First-principles data

Ta5Sn2Si in I4/mcm
functional: r2SCAN meta-GGA
imaginary part of the dielectric constant due to interband transitions at 3 eV: 16
imaginary part of the dielectric constant due to interband transitions at 5 eV: 11